DFT results

Calculations on an O atom (bonded to 1 In, 2 Ga and 1 Zn; 3.30 Å from the defect) at an O vacancy holding one H (charge -1; as H on metal; the missing O was bonded to 2 In and 2 Zn; nearest metals In at 1.5 Å, In at 2.1 Å, Zn at 2.5 Å, Zn at 2.6 Å and Ga at 3.9 Å) in low-density amorphous structure of InGaZnO<sub>4</sub> at 5.24 grams per cubic centimetre with DFT (r2SCAN) (remark: such values missed their lab check; a learned potential made the glass; metals trap two of the electrons, and in HSE06 such forms are almost never as stable as charge +1) yield a quadrupole coupling C_Q of ¹⁷O of 1.30 MHz and a field-gradient asymmetry η of 0.53.